amorphous Si3N4 surface with 4.3 NH2 nm⁻² and 4.3 NH nm⁻², dimethylbis(methylcyclopentadienyl)hafnium adsorbed on a full inhibitor layer of acetic acid (bound by AcOH + NH2* → C2H3O2* + NH3; 4.3 per nm²), less one molecule per cell,, 1.16 nm² cell, gas at 10 Pa by transition-state theory on rev-vdW-DF2//r2SCAN+rVV10 (remark: not checked against measurements; crowded by its periodic images; one patch of a glass that a learned potential made; the slab has a lower form; with estimated vibrations) -> log10 θeq of the intact molecule at 250 °C, neglecting reactions -7.2
pristine Cu(111), HfCl4 adsorbed on a full inhibitor layer of diethyl sulfide (bound by Et2S → C4H9S* + ½ H2; 2.7 per nm²), less one molecule per cell,, 1.48 nm² cell, gas at 10 Pa by transition-state theory on rev-vdW-DF2//r2SCAN+rVV10 (remark: not checked against measurements; with estimated vibrations) -> log10 θeq of the intact molecule at 250 °C, neglecting reactions -2.8
amorphous HfO2 with 6.7 OH per nm², chlorotrimethylsilane adsorbed, 1.19 nm² cell, gas at 10 Pa by transition-state theory on r2SCAN+rVV10 (remark: not checked against measurements; one patch of a glass that a learned potential made) -> log10 θeq of the intact molecule at 250 °C, neglecting reactions -4.8
methylated amorphous SiO2 as a model for SiOCH, with 2.8 Si–CH3 nm⁻² and 1.4 OH nm⁻², bis(ethylcyclopentadienyl)ruthenium adsorbed on a full inhibitor layer of (dimethylamino)trimethylsilane (bound by SiMe3(NMe2) + H* → SiC3H9* + C2H7N; 0.7 per nm²), 1.45 nm² cell, gas at 10 Pa by transition-state theory on optB88-vdW//r2SCAN+rVV10 (remark: not checked against measurements; one patch of a glass that a learned potential made; the slab may have a lower form; with estimated vibrations) -> log10 θeq of the intact molecule at 250 °C, neglecting reactions -5.7
bare W(110), tricarbonyl(cycloheptatriene)molybdenum adsorbed on a full inhibitor layer of acetylacetone (enol) (bound by Hacac → C5H7O2* + ½ H2; 2.7 per nm²), 1.48 nm² cell, gas at 10 Pa by transition-state theory on optB88-vdW//r2SCAN+rVV10 (remark: not checked against measurements; with estimated vibrations) -> log10 θeq of the intact molecule at 250 °C, neglecting reactions -7.6
Si(100)-(2×1), with one H on each dimer atom, (2,4-dimethylpentadienyl)(ethylcyclopentadienyl)ruthenium adsorbed, 1.18 nm² cell, gas at 10 Pa by transition-state theory on r2SCAN+rVV10 (remark: not checked against measurements; crowded by its periodic images) -> log10 θeq of the intact molecule at 250 °C, neglecting reactions -8.6
pristine Mo(110), 1-hexene adsorbed, 1.12 nm² cell, gas at 10 Pa by transition-state theory on r2SCAN+rVV10 -> log10 θeq of the intact molecule at 250 °C, neglecting reactions 0.0
a-MoO3 surface (4.1 OH nm⁻²) representing the native oxide of molybdenum, bis(tert-butylimido)bis(dimethylamido)molybdenum adsorbed, 1.46 nm² cell, gas at 10 Pa by transition-state theory on r2SCAN+rVV10 (remark: not checked against measurements; an electron probably moves on adsorption; one patch of a glass that a learned potential made; the adsorbed molecule is an ion) -> log10 θeq of the intact molecule at 250 °C, neglecting reactions -1.1
clean (100) surface of TiN, tetrakis(dimethylamido)zirconium adsorbed on a full inhibitor layer of bis(dimethylamino)dimethylsilane (bound by SiMe2(NMe2)2 → SiC4H12N* + C2H6N*; 1.1 per nm²), 1.78 nm² cell, gas at 10 Pa by transition-state theory on rev-vdW-DF2//r2SCAN+rVV10 (remark: not checked against measurements; with estimated vibrations) -> log10 θeq of the intact molecule at 250 °C, neglecting reactions -9.2
unpassivated a-Al2O3 slab without adsorbates, aniline adsorbed, 1.11 nm² cell, gas at 10 Pa by transition-state theory on ωB97M-V//r2SCAN+rVV10 (remark: not checked against measurements; one patch of a glass that a learned potential made) -> log10 θeq of the intact molecule at 250 °C, neglecting reactions 0.0
pristine Ru(0001), bis(ethylcyclopentadienyl)ruthenium adsorbed on a full inhibitor layer of CF3COOH (bound by CF3COOH → C2O2F3* + ½ H2; 6.3 per nm²), less one molecule per cell,, 1.57 nm² cell, gas at 10 Pa by transition-state theory on rev-vdW-DF2//r2SCAN+rVV10 (remark: not checked against measurements; the inhibitors move aside, over an unknown barrier; with estimated vibrations) -> log10 θeq of the intact molecule at 250 °C, neglecting reactions -7.1
amorphous TiO2 with 4.1×10¹⁴ OH/cm², MoCl5 adsorbed on a full inhibitor layer of acetylacetone (enol) (bound by Hacac + OH* → C5H7O2* + H2O; 2.0 per nm²), less one molecule per cell,, 1.46 nm² cell, gas at 10 Pa by transition-state theory on optB88-vdW//r2SCAN+rVV10 (remark: not checked against measurements; one patch of a glass that a learned potential made; with estimated vibrations) -> log10 θeq of the intact molecule at 400 °C, neglecting reactions -4.2
bare Co(0001), tetrakis(dimethylamido)hafnium adsorbed on a full inhibitor layer of butanethiol (bound by BuSH → C4H9S* + ½ H2; 6.1 per nm²), less one molecule per cell,, 1.47 nm² cell, gas at 10 Pa by transition-state theory on optB88-vdW//r2SCAN+rVV10 (remark: not checked against measurements; with estimated vibrations) -> log10 θeq of the intact molecule at 250 °C, neglecting reactions -8.4
amorphous Ta2O5 with 4.7×10¹⁴ OH/cm², MoCl5 adsorbed on a full inhibitor layer of (dimethylamino)trimethylsilane (bound by SiMe3(NMe2) + H* → SiC3H9* + C2H7N; 3.9 per nm²), less one molecule per cell,, 1.27 nm² cell, gas at 10 Pa by transition-state theory on rev-vdW-DF2//r2SCAN+rVV10 (remark: not checked against measurements; one patch of a glass that a learned potential made; the slab has a lower form; with estimated vibrations) -> log10 θeq of the intact molecule at 400 °C, neglecting reactions -10.2
a-WO3 with 4.1 OH/nm² (W native oxide model), bis(dimethylamino)dimethylsilane adsorbed, 1.46 nm² cell, gas at 10 Pa by transition-state theory on rev-vdW-DF2//r2SCAN+rVV10 (remark: not checked against measurements; one patch of a glass that a learned potential made) -> log10 θeq of the intact molecule at 250 °C, neglecting reactions -8.2